First-principles data

Formula	System	Functional	Remark	Electron affinity (EA) [eV]
WSeTe	sheet	rev-vdW-DF2	doubtful	4.07